Calculated properties

Formula; Space group; Case; Functional; Remark; Result
Ni(CH3CH(CH2)CH3)(tmeda)Cl adsorbed on Al-terminated Ni2Al3(10-11); -; tmeda: tetramethylethylenediamine; rev-vdW-DF2; some starts fell apart, so it may be short-lived; "adsorbate Ni–N bond length 2.07 Å; adsorbate C–N bond length 1.48 Å; adsorbate Ni–Cl bond length 2.52 Å"
(Bi, Ta) co-doped TiO2 in the α-PbO2 structure (1 Bi and 1 Ta on Ti sites per 16 f.u.); -; lowest-energy configuration found, zero stress; HSE06 on r²SCAN+rVV10 geometries; "the same calculation in r2SCAN+rVV10 missed its lab check; the rutile cell can't hold a distortion that may lower it; these methods wrongly put other TiO2 phases below rutile; the α-PbO2-type cell's phonons weren't tested"; energy difference ΔE relative to the rutile structure -31.7 meV per formula unit
TaSi2; P6222; off-center B on Ta's site; r²SCAN; "not checked against measurements; only metastable, as the same atoms are lower as a pair"; formation energy above that of the most favorable B site, at the Si-rich extreme where the formation energy of a native defect falls to zero 0.93 eV
the reaction Ni(Cp)* + H* → Ni* + CpH* on Ni/Si-terminated NiSi(010) (axes b < a < c); -; -; optB88-vdW//rev-vdW-DF2; this method puts whole depositions too far uphill; surface reaction energy ΔE, each adsorbate in its own cell -0.32 eV
wurtzite Al0.67Sc0.33N alloyed with Ca and Ti at 4.17% and 4.17% of the cation sites, respectively; -; 0 GPa, one Al28Sc16Ti2Ca2N48 quasirandom supercell, spatially uniform +P to −P switching through P6_3/mmc; PBEsol; "not checked against measurements; probably an upper bound"; ΔEsw (switching barrier) 43.9 meV per formula unit
F-43m AlSb host with germanium incorporated at 3.12% of the antimony lattice positions (5.4×10²⁰ cm⁻³); -; periodically repeated neutral impurity, at the pure host's r2SCAN+rVV10 lattice constants, SOC not included; r²SCAN; not checked against measurements; "band velocity at the Fermi surface normalized to the undoped band's (corrected for the dopant array's band folding) 0.99; spectral weight retained by the unfolded band at EF 97 %; contribution of germanium orbitals to the band on the Fermi surface (FS) 4.0 %; site-projected band weight at the Fermi surface (replaced atom, before doping) 2.7 %"
amorphous In-Ga-Zn oxide (In:Ga:Zn = 3:2:1); -; "O atom (bonded to 3 Ga; to 1 In and 2 Ga without the defect; 1.95 Å from the defect) at interstitial H (charge -1; as a hydroxyl; nearest metals Ga at 2.4 Å, Ga at 2.5 Å, In at 2.6 Å, In at 2.9 Å and Ga at 3.3 Å)"; r²SCAN; "such values missed their lab check; a learned potential made the glass; metals trap two of the electrons, and in HSE06 such forms are almost never as stable as charge +1"; "¹⁷O quadrupole coupling C_Q (eQV_zz/h) 3.78 MHz; asymmetry ηQ of the quadrupole coupling tensor 0.71"
Al(CH3)3 adsorbed on Al-terminated Al3Ta(110) precovered with 5.7 I per nm²; -; 1.4 nm² cell; rev-vdW-DF2; a rough estimate, and no saddle; barrier to passage of the molecule through the surface layer, measured from the gas phase 0.20 eV
amorphous In-Ga-Zn-O (In:Ga:Zn = 4:1:1); -; O atom (bonded to 1 In, 1 Ga and 1 Zn at 1.84 to 2.03 Å), quenched, defect-free, sample ID 6; LAK on r²SCAN geometries; "such values missed their lab check; a learned potential made the glass"; ¹⁷O quadrupole coupling C_Q (eQV_zz/h) 3.99 MHz
gaseous CoF(iPr-amd); -; name: (N,N'-diisopropylacetamidinato)fluorocobalt; ωB97X-D3(BJ); -; "q_Hirshfeld(Co) 0.44 e; q_Hirshfeld(F) -0.38 e; Hirshfeld charge summed over the N,N'-diisopropylacetamidinato ligand -0.06 e; Hirshfeld spin population on the Co atom 2.69; Hirshfeld spin population on the F atom 0.10; Hirshfeld spin population on the N,N'-diisopropylacetamidinato ligand 0.20"
polar orthorhombic (Pca21) HfO2 with S on 1.56% of the anion sites; -; stress-free, Hf32O63S cell, lowest unconstrained path found for polarization reversal in 32 formula units; r²SCAN+rVV10; -; "volume per cation at the transition state 33.37 Å3; calculated bandgap energy (at the transition state) 4.05 eV"
uncovered (111) face of iridium; -; "C atom (bonded to 2 H, N and C; C-N 1.46 Å, C-C 1.52 Å) of intact adsorbed Zr(NEtMe)4, at a coverage of 0.63/nm²"; RPBE ΔSCF on r²SCAN+rVV10 geometries; its lab check passed, but had no case like this; C 1s binding energy (referenced to the Fermi level, calibrated to one measured line) 284.73 eV
amorphous GeSe2 network; -; reaction Ge-Se + NH3 → Ge-NH2 + H-Se of one molecule with one Ge-Se bond, one scissile bond of 2.37 Å selected for a low-lying transition state, with 4 Se around the target Ge and 2 Ge around the leaving Se, whose other bond is at 101° to it; r²SCAN on r²SCAN+rVV10 geometries; "not checked against measurements; a learned potential made the glass"; insertion energy of the intact molecule from the gas phase to a site beside the bond in the empty glass -0.18 eV
borosilicate glass with four B to 15 Si (modelled as Si30B8O72); -; reaction Si-O + H2 → Si-H + H-O of one molecule with one Si-O bond, at one 1.62 Å bond picked for a low transition state, with the attacked Si bonded to 4 O, and the leaving O to 1 B and 1 Si at an angle of 136° to the bond; transition-state theory on r²SCAN+rVV10; "not checked against measurements; the glass is a bond-switching model; may be several orders of magnitude too high; no tunnelling or back reaction"; "log10 of the reaction rate constant k in s⁻¹ at 25 °C, starting from the molecular precursor state beside the bond -31.6; log10 per-bond rate (s⁻¹, equilibrated with 1 bar of gas, 25 °C) -33.1"
AlOs; Pm-3m; bromine interstitial, HBr and H2 partial pressures of 1 bar each, compound formation neglected; r²SCAN; "not checked against measurements; the small cell strains the interstitial, raising its energy"; "log10 of the equilibrium concentration of dissolved Br in atoms per host atom at 100 °C -125.5; log10 of the equilibrium concentration of dissolved Br in atoms per host atom at 400 °C -72.0; log10 of the equilibrium concentration of dissolved Br in atoms per host atom at 800 °C -47.1"
hydroxylated α-Al2O3(0001) slab carrying 15.3 bridging OH groups per square nanometer of surface; -; "O atom (in a molecule with no bond to the surface; bonded to C and Si; accepting 2 H bonds from O) of intact adsorbed SiMe3(OMe), at a coverage of 0.73/nm²"; r²SCAN on r²SCAN+rVV10 geometries; -; "Bader charge on O in the ground state -1.39 e; q_Bader(O) with the core hole (hole charge included) -0.79 e; change in adsorbate Bader electron population from the ground state to the core-hole state (overestimates electron transfer) 0.07"
dissociation of an isolated PtCl2(CO)2 molecule into PtCl(CO)2 and Cl⁻ upon capture of a free electron; -; -; CCSD(T)//ωB97X-D3(BJ); not checked against measurements; 0 K thermochemical threshold energy -0.17 eV
amorphous indium gallium oxide with an atomic In:Ga ratio of 3:1; -; "In atom (bonded to 5 O; 2.98 Å from the defect) at interstitial H (charge +1; as a hydroxyl; nearest metals Ga at 2.2 Å, In at 2.6 Å, In at 3.0 Å, Ga at 3.1 Å and In at 3.2 Å)"; LAK on r²SCAN geometries; "such values missed their lab check, which had only other elements; a learned potential made the glass"; ¹¹⁵In C_Q 187 MHz
polar orthorhombic hafnium oxide; Pca2_1; substitutional carbon on the oxygen site complexed with substitutional tantalum on the hafnium site, charge 0, spin 1/2, on the O site with 3 Hf at a mean 2.10 Å, about C1 symmetry, nucleus: Hf with 6 O at 2.04 to 2.27 Å and 1 C at 2.24 Å, 2.24 Å from the atom with the most spin; DD-PBE0 on HSE06 geometries; "this charge is never the stable one; the electron may be partly the host's own"; Voronoi atomic spin population ρ 0.005 electrons
β-silicon nitride; P6_3/m; substitutional oxygen on the nitrogen site complexed with the hydrogen interstitial, 3-fold Si-coordinated N site, mean distance 1.73 Å, total magnetic moment 1 μB for q = -1 and 0 μB for q = -2, metastable configuration for q = -2; HISS; "one charge is never the lowest (negative U); the pair isn't bound at some charges"; "configuration coordinate displacement ΔQ for the -1/-2 transition 2.60 amu^½ Å; ΔR_max between charge states -1 and -2 0.28 Å"
free-standing (100) slab of antipolar orthorhombic (Pbca) Hf0.5Zr0.5O2 with 6 cation layers; -; 10.0 × 5.2 × 5.1 Å cell setting, Hf/Zr ordered in alternate layers, 1 excess O bound as peroxide per 27 Å² of each surface; LDA on r²SCAN+rVV10 geometries; not checked against measurements; "surface formation energy (mean of both faces, relative to the crystal and free O2 at 0 K) 2.04 J m-2; total energy referenced to the bulk monoclinic (P21/c) crystal and isolated O2 molecules at T = 0 K 588.7 meV per cation; polymorph energy of the bulk from which the slab was cut, measured from the monoclinic (P21/c) bulk 26.8 meV per cation; unsigned vacuum potential jump ΔV_vac between opposite faces 0.00 eV"
zinc-blende boron nitride; -; substitutional cobalt on the boron site, charge 0, spin 1, about Cs symmetry, nucleus: B with 4 N at 1.55 to 1.58 Å, 2.59 Å from the atom with the most spin, mean of 2 alike; r²SCAN on HSE06 geometries; in a test radical the isotropic part was over 25% off the all-electron value; "isotropic hyperfine parameter a for ¹¹B 1.67 MHz; dipolar hyperfine coupling T of ¹¹B (A∥ = a_iso + 2T) 1.20 MHz"
Pca2_1 Hf0.5Zr0.5O2(001) ferroelectric capacitor with RuAl(110) top and bottom electrodes in short circuit; -; 8 cation planes thick, ordered alloy, CsCl-type RuAl strained to fit the film, abrupt single-domain model, polarization counted from cubic fluorite, with 1/2 O removed for each outermost cation at its top interface, polarized toward the top interface, planes counted from the interface that the polarization points away from; r²SCAN+rVV10; not checked against measurements; "mean cation Bader charge q_Bader in cation plane 1 2.49 e; mean cation Bader charge q_Bader in cation plane 2 2.67 e; mean cation Bader charge q_Bader in cation plane 3 2.67 e; mean cation Bader charge q_Bader in cation plane 4 2.67 e; mean cation Bader charge q_Bader in cation plane 5 2.67 e; mean cation Bader charge q_Bader in cation plane 6 2.67 e"
wet-etch step in which HF, with H3O⁺ present, breaks the Si-Si bond of SiH(OH)-Si on an edge of a ten-atom silicon cluster terminated by H (cluster model of the (100) Si face), in aqueous solution; -; reactants plus 3 explicit H2O, preformed etchant complex conc. 1 M, associative mechanism, alt. to lowest path found; ωB97M-V/SMD//B3LYP-D4; this method missed its lab check; maximum Gibbs energy rise from the reactants or any minimum to a later transition state at 25 °C 98.6 kJ/mol
elementary step Al(CH3)2Cl* → Al(CH3)Cl* + CH3* on CoAl(110) (Al/Co termination) precovered with 6.6 Cl per nm²; -; cell cross-section 0.91 nm^2; harmonic transition-state theory on optB88-vdW//rev-vdW-DF2; "the same calculation in rev-vdW-DF2 missed its lab check on clean surfaces' barriers; an adsorbed state may be short-lived; the program warned about an electronic state; the layer rearranges into a higher form than its reference, and a lower one may exist; may be too fast, as any rise to the separated fragments isn't counted"; "base-10 logarithm of the forward reaction rate constant in s⁻¹ at 200 °C 9.4; base-10 logarithm of the forward reaction rate constant in s⁻¹ at 300 °C 9.9; base-10 logarithm of the forward reaction rate constant in s⁻¹ at 400 °C 10.2"
alpha-cristobalite SiO2 (101) surface carrying 4.9 × 10¹⁴ single silanols/cm²; -; "band of the Hf-O stretch of OH bonded to Hf (mixed with the bend of OH bonded to Hf; the 2nd highest in wavenumber of 3 such; one mode per cell) at the reacting site before the step Hf-O-H* + InMe3 → Hf-O-InMe2* + CH4 (earlier: HfCl4 binds at O-H and loses Cl as HCl, then H2O replaces the grafted group's Cl with OH, releasing HCl (three times)), supercell cross-section 1.6 nm²"; PBEsol; "such values missed their lab check in r2SCAN+rVV10; less sure, as it couples to atoms that were held"; vibrational frequency in the harmonic approximation 617 cm⁻¹
gallium arsenide; -; substitutional zinc on the gallium site complexed with the gallium vacancy, μ_tot(q = -2) = 0 μB, μ_tot(q = -3) = 1 μB; HISS; "the same atoms are lower as another defect; the spin is unsure; a lower electronic state was found; the pair isn't bound at some charges; one vibration describes it poorly; such values missed their lab check"; "Huang–Rhys factor on the q = -2 potential energy surface, starting from the q = -3 structure 22; effective vibrational energy ħΩ of the charge -2 state along the -2/-3 configuration coordinate 14 meV; Huang–Rhys factor on the q = -3 potential energy surface, starting from the q = -2 structure 73; effective vibrational energy ħΩ of the charge -3 state along the -2/-3 configuration coordinate 15 meV"
reaction MoO2Cl2* → MoOCl2* + O* on Si-terminated Mo3Si(110) precovered with 7.4 CH3 per nm²; -; cell cross-section 1.35 nm^2; harmonic transition-state theory on r²SCAN+rVV10//rev-vdW-DF2; "the same calculation in rev-vdW-DF2 missed its lab check on clean surfaces' barriers; the layer has a lower arrangement that the search missed; the barrier may be far too high, as the path may not begin at the reactant's lowest pose; the layer rearranges into a higher form than its reference, and a lower one may exist; the barrier may be far too high, as the top wasn't joined to the reactant; no saddle, as the path falls straight to the products; may be too fast, as any rise to the separated fragments isn't counted"; log₁₀ of the reaction probability per gas-surface collision at 300 °C, without blocking by the layer 0.0
substrate-free ZrO2 film with a thickness of 6 cation layers, cut parallel to the (111) plane of the polar Pca21 crystal; -; polar axis c, with 1 × (OH⁻ added on the positive face and H⁺ added on the negative face), doped with 2 N for O and 1 O vacancy per 46 Å² cell, dopants in the middle layers; one-shot HSE06 on r²SCAN+rVV10 orbitals and geometries; "not checked against measurements; the doped film is only metastable"; nitrogen incorporation energy with uptake of NH3 and release of H2O 2.817 eV per N
amorphous indium zinc oxide with an atomic In:Zn ratio of 2:1; -; "In atom (bonded to 4 O; 2.90 Å from the defect) at interstitial H (charge -1; as a hydroxyl; nearest metals Zn at 2.1 Å, Zn at 2.4 Å, In at 2.7 Å, In at 2.8 Å and In at 2.9 Å)"; LAK on r²SCAN geometries; "such values missed their lab check, which had only other elements; a learned potential made the glass; it may ionize in a larger cell; metals trap two of the electrons, and in HSE06 such forms are almost never as stable as charge +1"; ¹¹⁵In C_Q -348 MHz
unpassivated Ti(0001) surface; -; reaction SiH4 → SiH3* + H* (dissociative adsorption), periodic surface cell, 1.19 nm²; RPBE//r²SCAN+rVV10; "not checked against measurements; its electronic state is in doubt; r2SCAN+rVV10's magnetism here may be an artefact"; energy of reaction from isolated reactants to product, at the best site identified -2.13 eV
titanium disilicide; Cmcm; Pd solute, rich limits from the elemental reference phases or the onset of spontaneous vacancy formation, neglecting secondary compound phases; r²SCAN; not checked against measurements; "Q_int (equilibrium, Ti-rich, from the most stable site) 5.49 eV; Q_int (equilibrium, Si-rich, from the most stable site) 4.79 eV"